Calculated properties

crystal; case; method; remark; isotropic ²⁹Si hyperfine parameter A_iso [MHz]; anisotropic ²⁹Si hyperfine constant b (A∥ = a + 2b) [MHz]
4H-SiC; calcium at the silicon position, 4H polytype, charge 0, spin 1, on the quasi-cubic site of Si, about Cs symmetry, nucleus: Si with 4 C at 1.85 to 1.88 Å, 1.85 Å from the atom with the most spin, mean of 2 alike; r2SCAN on HSE06 geometries; the isotropic part lacks core polarization; 12.7; -0.19
Si; defect pair of a substitutional gold impurity and a substitutional gallium impurity, charge 0, spin 1, about C3v symmetry, nucleus: Si with 4 Si at 2.36 to 2.37 Å, 5.82 Å from the atom with the most spin, mean of 3 alike; DFT-HSE06; "the ground state is unsure; the isotropic part lacks core polarization"; -5.74; -1.44